DFT results

PBE0-D3(BJ)/SMD//B3LYP-D4 with no outer waters run on aqueous conversion of [Co(NH3)5(H2O)]²⁺ (octahedral, quartet) to [Co(NH3)5]²⁺ (trigonal bipyramidal, quartet), balanced by liquid water (remark: not checked against measurements) finished: standard Gibbs energy change at 25 °C = 6.3 kJ/mol
LC-ωPBE-D3(BJ)/SMD//B3LYP-D4 with no outer waters run on the aqueous conversion of [In(HO2)3(H2O)3] (octahedral, singlet, ligand bound by 3 O, protonated at O ×3) to [In(HO2)3(H2O)2] (trigonal bipyramidal, singlet, ligand bound by 3 O, protonated at O ×3), balanced by liquid water; ligand, in any protonation state: peroxide (remark: not checked against measurements) finished: standard Gibbs energy change at 25 °C = 0.8 kJ/mol
ωB97M-V/SMD//B3LYP-D4 with 12 explicit outer waters and a learned potential's vibrations run on aqueous conversion of [Cu(C3H4N2)2]⁺ (linear, singlet, ligand bound by 2 ring N, protonated at ring N ×2) to [Cu(C3H4N2)2(H2O)]⁺ (T-shaped, singlet, ligand bound by 2 ring N, protonated at ring N ×2), balanced by liquid water; ligand, in any protonation state: imidazole (remark: not checked against measurements; unsure by about 10 kJ/mol) finished: standard Gibbs energy change at 25 °C = 1.0 kJ/mol
ωB97M-V/SMD//B3LYP-D4 with 12 explicit outer waters and a learned potential's vibrations run on aqueous conversion of [TiO(C2H4O2)(H2O)4]²⁺ (octahedral, singlet, ligand bound by 1 carboxyl O, protonated at carboxyl O) to [TiO(C2H4O2)(H2O)5]²⁺ (pentagonal bipyramidal, singlet, ligand bound by 1 carboxyl O, protonated at carboxyl O), balanced by liquid water; ligand, in any protonation state: acetate (remark: not checked against measurements; unsure by about 10 kJ/mol) finished: standard Gibbs energy change at 25 °C = 28.0 kJ/mol
PBE0-D3(BJ)/SMD//B3LYP-D4 with no outer waters run on the aqueous conversion of [Ti(C2O4)2(OH)2]²⁻ (distorted octahedral, singlet, ligand bound by 4 carboxyl O) to [TiO(C2O4)2]²⁻ (square pyramidal, singlet, ligand bound by 4 carboxyl O), balanced by liquid water; ligand, in any protonation state: oxalate (remark: not checked against measurements) finished: standard Gibbs energy change at 25 °C = 10.1 kJ/mol
r2SCAN-D4/SMD//B3LYP-D4 with no outer waters run on the aqueous conversion of [Pb(C2O4)(H2O)2] (distorted seesaw, singlet, ligand bound by 2 carboxyl O) to [Pb(C2O4)(H2O)] (trigonal pyramidal, singlet, ligand bound by 2 carboxyl O), balanced by liquid water; ligand, in any protonation state: oxalate (remark: not checked against measurements) finished: standard Gibbs energy change at 25 °C = 1.8 kJ/mol
PBE0-D3(BJ)/SMD//B3LYP-D4 with no outer waters run on the aqueous conversion of [In(CH4N2O)(H2O)5]³⁺ (octahedral, singlet, ligand bound by 1 carbonyl O) to [In(CH4N2O)(H2O)6]³⁺ (pentagonal bipyramidal, singlet, ligand bound by 1 carbonyl O), balanced by liquid water; ligand, in any protonation state: urea (remark: not checked against measurements) finished: standard Gibbs energy change at 25 °C = 22.0 kJ/mol
r2SCAN-D4/SMD//B3LYP-D4 with no outer waters run on aqueous conversion of [NiF(OH)(H2O)4] (octahedral, triplet) to [NiF(OH)(H2O)3] (square pyramidal, triplet), balanced by liquid water (remark: not checked against measurements) finished: standard Gibbs energy change at 25 °C = 14.3 kJ/mol
r2SCAN-D4/SMD//B3LYP-D4 with no outer waters run on aqueous conversion of [HfCl(OH)(H2O)6]²⁺ (dodecahedral, singlet) to [HfCl(OH)(H2O)4]²⁺ (octahedral, singlet), balanced by liquid water (remark: not checked against measurements) finished: standard Gibbs energy change at 25 °C = 10.8 kJ/mol
LC-ωPBE-D3(BJ)/SMD//B3LYP-D4 with no outer waters run on aqueous conversion of [SrF(H2O)7]⁺ (distorted square antiprismatic, singlet) to [SrF(H2O)6]⁺ (pentagonal bipyramidal, singlet), balanced by liquid water (remark: not checked against measurements) finished: standard Gibbs energy change at 25 °C = 6.7 kJ/mol
ωB97M-V/SMD//B3LYP-D4 with no outer waters run on the aqueous conversion of [Zn(HO2)2(H2O)3] (trigonal bipyramidal, singlet, ligand bound by 2 O, protonated at O ×2) to [Zn(HO2)2(H2O)2] (tetrahedral, singlet, ligand bound by 2 O, protonated at O ×2), balanced by liquid water; ligand, in any protonation state: peroxide (remark: not checked against measurements) finished: standard Gibbs energy change at 25 °C = 1.4 kJ/mol
LC-ωPBE-D3(BJ)/SMD//B3LYP-D4 with no outer waters run on aqueous conversion of [Co(NH3)(OH)(H2O)4]²⁺ (octahedral, singlet) to [Co(NH3)(OH)(H2O)4]²⁺ (octahedral, quintet) (remark: not checked against measurements) finished: standard Gibbs energy change at 25 °C = 25.7 kJ/mol